KMo3Se3 (P63/m) was studied in DFT (r2SCAN), where its reflectance (450 nm) equals 41 %, its reflectance (550 nm) equals 38 %, its reflectance (633 nm) equals 34 % and its reflectance (650 nm) equals 34 %.
SrAuBi (P63/mmc) was studied in r2SCAN+rVV10, where its states at Fermi level with spin-orbit coupling equals 0.03 per eV per atom.